Simulation summary

F$_{12}$K$_{6}$Rh [P$\bar{1}$] was studied in r2SCAN, where its volume equals 18.5 Å³/atom.